DFT results

* PtPdAgB (R3m), V$_\text{Pt}^{0}$, 28-atom host supercell: DFT (r2SCAN) mean outward shift of the defect site's first shell of neighbours 0.095 Å, largest shift of a host atom 0.113 Å
* ZrTiGe2O8 (Cm), neutral Ti-on-Ge antisite (5-fold site), 36-atom cell: DFT (PBEsol) mean outward shift of the defect site's first shell of neighbours 0.038 Å, largest shift of a host atom 0.097 Å
* SrCaMnO$_{4}$ (I4mm), Mn$_\text{Sr}^{0}$, 28-atom host supercell: DFT (r2SCAN) mean outward shift of the defect site's first shell of neighbours -0.066 Å, largest shift of a host atom 0.247 Å
* ScNi5Ga7 (C2), neutral Ni vacancy (next to 6 Ga and 4 Ni), 26-atom cell: DFT (r2SCAN) mean outward shift of the defect site's first shell of neighbours -0.043 Å, largest shift of a host atom 0.096 Å